| Compound | Space group | System | Theory | Maximum S²σ/τ at room temperature [×10¹⁰ W/(m K² s)] | Maximum S²σ/τ at 600 K [×10¹⁰ W/(m K² s)] | Maximum S²σ/τ at 900 K [×10¹⁰ W/(m K² s)] |
|---|---|---|---|---|---|---|
| CsPt2Se3 | R-3m | electrons | HSE06 + spin-orbit coupling | 9.5 | 25 | 38 |
| O₆Pt₃Zn | #65 | mobile holes (h⁺) | HSE06 + spin-orbit coupling | 42 | 59 | 70 |